{"formula": "otherwise H-terminated Si(001)-(2×1)", "case": "reaction SiH2Cl2(g) → SiH2Cl* + Cl* (dissociative adsorption) at the two atoms of one dimer (bare Si and bare Si), 2.36 nm² cell", "xc": "r2SCAN+rVV10", "length of the newly formed Si-Si bond in the product [angstrom]": 2.33, "r(Cl-Si), bond formed, in the product geometry [angstrom]": 2.09}